Calculated properties

We ran transition-state theory on r2SCAN+rVV10 on the reaction [C4H9O3P]H* + RuCp2 → [C4H9O3P]Ru(C5H5)* + CpH (RuCp2 = bis(cyclopentadienyl)ruthenium) at a full inhibitor layer of butylphosphonic acid (bound by BuPO3H2 → PC4H10O3* + ½ H2; 5.4 per nm²), less one molecule per cell, on clean (111) surface of copper (1.48 nm² slab cell, gas phase at 10 Pa) (remark: not checked against measurements; a higher saddle may lie on the way; from a constrained structure, not a true saddle; the product can fall back, so it assumes a further step that takes 1 s; the reference layer relaxed to a lower form; with estimated vibrations) and found that its lg(r$_{net}$ / s⁻¹) per site, competing pathways excluded, T = 150 °C is -33.3, its lg(r$_{net}$ / s⁻¹) per site, competing pathways excluded, T = 250 °C is -28.2 and its lg(r$_{net}$ / s⁻¹) per site, competing pathways excluded, T = 350 °C is -23.1. We ran RPBE + dilute-defect thermodynamics with r2SCAN vibrations on an Al monovacancy in tetragonal Al$_3$Ta (space group I4/mmm, no. 139) (D0_22 structure, Wyckoff multiplicity 4, site symmetry -4m2) (remark: the same calculation in r2SCAN missed its lab check on diffusion in compounds) and found that its log₁₀ of the thermal-equilibrium defect concentration per lattice site at 400 °C at exact stoichiometry is -13.4, its base-10 logarithm of the equilibrium number of defects per lattice site at 400 °C in off-stoichiometric material with 0.2 at.% excess aluminum is -15.2 and its base-10 logarithm of the equilibrium number of defects per lattice site at 400 °C in off-stoichiometric material with 0.2 at.% excess tantalum is -12.0. When a C monovacancy in 4H-SiC (4H polytype, charge -1, spin 1/2, on the quasi-cubic site of C, about Cs symmetry, nucleus: C with 4 Si at 1.86 to 1.89 Å, 1.88 Å from the atom with the most spin, mean of 2 alike) is calculated with PBEsol on HSE06 geometries, the ¹³C isotropic hyperfine parameter a$_{iso}$ is 5.55 MHz, the ¹³C anisotropic hyperfine parameter b (A∥ = a + 2b) is 1.75 MHz and the integrated spin magnetization in the atom's Voronoi volume is 0.017 electrons. We ran HSE06+D3(BJ)//r2SCAN+rVV10 on a 6-atom Mo cluster on α-cristobalite SiO2(101) with 2.4 OSiMe3 and 2.4 OH per nm² (lowest form found, unreacted with the surface) (remark: the same calculation in r2SCAN+rVV10 missed its lab check; an atom lies within the surface; may include a change of the surface itself; includes the cost of raising sunken adatoms to the surface; rests on an intact structure that is metastable against reacting with the surface) and found that its E$_b$ = [n E$_{adatom}$/slab − E$_{cluster}$/slab − (n − 1) E$_{slab}$]/n is 2.16 eV. When CH$_3$O on the (110) surface of molybdenum precovered with 10.7 fluorine atoms per nm² (lateral cell area: 1.12 nm²) is calculated with rev-vdW-DF2 (remark: the layer has a lower arrangement that the search missed), the d$_{min}$(O–Mo), adsorbate O to surface Mo is 2.08 Å, the length of the longest C-H bond within the adsorbed species is 1.10 Å and the C-O bond length of the adsorbed species is 1.46 Å. We ran optB86b-vdW on a 3-layer stack of GaSe in AbbA BccB AbbA stacking (atomic planes listed from the bottom, A/B/C for anions and a/b/c for cations) (remark: not checked against measurements) and found that its valence-band maximum (VBM) vs. vacuum above the slab is -5.470 eV and its E$_C$ − E$_{vac}$,top is -4.240 eV. We ran r2SCAN meta-GGA on an O atom (neighbours Zn at 1.90 Å (which has 4 O), Zn at 2.00 Å (4 O), Zn at 2.02 Å (5 O), Zn at 2.10 Å (4 O); 2.6 Å from the defect) at interstitial H (charge -1; as H on metal; nearest metals Zn at 1.7 Å, Zn at 1.7 Å, Zn at 2.4 Å, Zn at 2.5 Å and Zn at 3.0 Å) in amorphous InGaZnO4 (cooled at 270 K/ps) (remark: such values missed their lab check; a learned potential made the glass; usually not the lowest form at this charge) and found that its electric quadrupole coupling constant C_Q of the O-17 nucleus is 4.35 MHz and its quadrupolar asymmetry parameter η$_Q$ is 0.34. When (cyclopentadienyl)tris(dimethylamido)hafnium adsorbed on a full inhibitor layer of benzaldehyde (bound by benzaldehyde → C7H5O* + ½ H2; 2.5 per nm²) on bare Ru(0001) (1.57 nm² cell) is calculated with transition-state theory on optB88-vdW//r2SCAN+rVV10 (remark: not checked against measurements; with estimated vibrations), the E$_a$(molecular desorption, 250 °C) in the Arrhenius rate law is 1.06 eV, the log10 of the rate coefficient for molecular desorption in s⁻¹ at 150 °C is 6.4, the log10 of the rate coefficient for molecular desorption in s⁻¹ at 250 °C is 8.9 and the log10 of the rate coefficient for molecular desorption in s⁻¹ at 350 °C is 10.5.